Calculated properties

## perovskite BaTiO₃:Zr (3 Zr_Ti per 8 f.u.), 1 SQS cell, stress = 0
HSE06 on r²SCAN+rVV10 geometries results
remark: not checked against measurements
energy relative to 0.625 perovskite BaTiO3 + 0.375 perovskite BaZrO3: 19.5 meV per formula unit